Calculated properties

SOGGA predicts that Cu2HfS3(100) surface (space group P2_1/m) (18.1 Å slab) has an electron affinity χ of 4.34 eV.

r²SCAN+D3(BJ)-ATM predicts that a 2D sheet of BiSbSnTe4 has an electron affinity χ of 4.25 eV.

r2SCAN gives Al2BaO8Ti2(10-11) surface (space group P-3) (4.1 Å slab) an electron affinity χ of 2.00 eV.

r²SCAN+D3(BJ) predicts that a 2D sheet of PSYZn has an electron affinity χ of 5.02 eV.

MGGAC predicts that a sheet of HfZrS3Se (space group C2/m) (5 layers) (remark: doubtful) has an electron affinity χ of 5.46 eV.

HISS+SOC gives CdO3Sn(11-20) surface (space group R3c) (11.1 Å slab) an electron affinity χ of 4.97 eV.

HSE06 predicts that LuO4V(001) surface (space group P2/c) (10.1 Å slab) has an electron affinity χ of 4.56 eV.

HSE06 predicts that ordered GaAs0.5Sb0.5(110) surface (space group Pmn2_1) (8.1 Å slab) has an electron affinity χ of 3.91 eV.

AM05 predicts that As3Ga3InP(11-20) surface (space group R3m) (10.1 Å slab) has an electron affinity χ of 3.95 eV.

HISS gives a sheet of LaTlI an electron affinity χ of 3.58 eV.

optB86b-vdW predicts that S2SnSr(010) surface (space group Cm) (11.7 Å slab) has an electron affinity χ of 2.52 eV.

HSE06+D3(BJ) predicts that a sheet of CaPS3 (space group C2/m) (2 layers) has an electron affinity χ of 3.90 eV.

HSE12 predicts that Br5Fr2NbSe(100) surface (space group I4mm) (11.3 Å slab) has an electron affinity χ of 4.20 eV.

HSE06 predicts that AsBr6KLi2(11-20) surface (space group R-3) (13.4 Å slab) has an electron affinity χ of 3.69 eV.

HISS predicts that CNaNpO5(100) surface (space group Pmn2_1) (4.9 Å slab) has an electron affinity χ of 1.89 eV.

PBEsol predicts that GaIn2N5Sc2(110) surface (space group C2/m) (12.1 Å slab) has an electron affinity χ of 3.51 eV.

AM05 gives the (001) surface of GeO2 (space group C2/m) (19.6 Å film) an electron affinity χ of 5.71 eV.

vdW-DF2 predicts that a 2D sheet of AtCaF (space group P4/nmm) (1 monolayer) has an electron affinity χ of 2.86 eV.

r2SCAN gives ullmannite-type BiIrSe(001) surface (12.6 Å slab) an electron affinity χ of 4.41 eV.

r²SCAN+D3(BJ) predicts that a 2D sheet of HfS6SnTi (space group Cm) (1 monolayer) has an electron affinity χ of 5.69 eV.

HSE06+D3(BJ) gives a 2D sheet of BSe (space group R-3m) (2 monolayers) an electron affinity χ of 2.55 eV.

PBEsol predicts that CaPb4S5(001) surface (space group Immm) (10.4 Å slab) has an electron affinity χ of 3.79 eV.

r2SCAN predicts that Cr2O8Sr3(100) surface (space group C2) (4.3 Å slab) has an electron affinity χ of 2.60 eV.

HSE06 gives CsIO6Ti(11-20) surface (space group P312) (7.8 Å slab) an electron affinity χ of 4.69 eV.

r²SCAN+D3(BJ) predicts that a 2D sheet of HfSe4Te (space group P2/m) (4 monolayers) has an electron affinity χ of 4.65 eV.

HSE06 gives Bi2CdK4(11-20) surface (space group R-3m) (6.1 Å slab) an electron affinity χ of 1.91 eV.

HISS predicts that a sheet of CaPb2Br6 has an electron affinity χ of 3.70 eV.

HSE12 predicts that the (110) surface of CdZnTe2 (space group Pmc21) (11.5 Å film) has an electron affinity χ of 3.42 eV.

r2SCAN gives a (100) film of K2CdSiTe4 (about 13 Å thick (on the ordered crystal's own axes), with Se for the outermost Te) an electron affinity χ of 3.56 eV.

N12-SX predicts that Be2MgS5Zn2(11-20) surface (space group R3m) (7.3 Å slab) has an electron affinity χ of 2.50 eV.

HISS+SOC gives AgLaSe3Sr(100) surface (space group P2_1/m) (7.6 Å slab) an electron affinity χ of 3.27 eV.

HSE06 predicts that the (010) surface of BaLaAgS3 (space group P21/m) (6.4 Å film) has an electron affinity χ of 2.51 eV.